Calculated properties

Crystal & Symmetry & Functional & Crystal density [g/cm³] & ΔE vs. competing phases [meV per atom] & Atomisation energy per atom [eV per atom] & Density of states at the Fermi level [per eV per atom] \\
\hline
CuGaP & No. 194 & r²SCAN+rVV10 & 6.04 & 323 & 3.59 & 0.31 \\